| crystal | symmetry | case | theory | remark | result |
|---|---|---|---|---|---|
| reactant complex (RC) of the oxidative addition Co(CH2CHCH2)(CO)2(g) + SiH2Cl2(g) → Co(CH2CHCH2)(SiH2Cl)Cl(CO)2(g) | - | singlet spin state | r²SCAN-D4//ωB97X-D3(BJ) | not checked against measurements | ΔH(298 K) relative to separated reactants -61.9 kJ/mol |
| Si–Si bond scission by OH⁻ in water for the silicon model cluster SiH2(OH)–SiH2F | - | associative attack at 1 molar etchant, with 3 more water molecules included explicitly | PBE0-D3(BJ)/SMD//B3LYP-D4 | this method missed its lab check | G_rel of the reactant complex (RC) at 25 °C, with the infinitely separated reactants set to zero -14.1 kJ/mol; G_rel of the Si–O bond-forming, H-transfer transition state TS1 (25 °C, zero at separated reactants) 34.5 kJ/mol; free energy of intermediate 1 (adduct) at 25 °C with respect to the separated reactants -8.5 kJ/mol; Gibbs energy change from the separated reactants to transition state 2 (Si–Si bond scission) at 25 °C 21.2 kJ/mol; relative Gibbs energy ΔG of INT2 (bond cleaved, incoming group bound to the central atom, 25 °C, separated reactants as zero) -9.3 kJ/mol; G(TS3, H transfer) − G(isolated reactants) at 25 °C -9.6 kJ/mol |
| Ta | Im-3m, #229 | P_i | DFT-r2SCAN | not checked against measurements | formation energy above that of the most favorable P site 0.59 eV |
| [VO2(H2O)4]⁺(aq) | - | singlet with a distorted octahedral ligand arrangement | ωB97M-V/SMD//B3LYP-D4 with no outer waters | - | V–O(oxo) Wiberg bond order 1.93; lowest Wiberg index between vanadium and an aqua ligand 0.18; maximum vanadium–water bond order (Wiberg) 0.34 |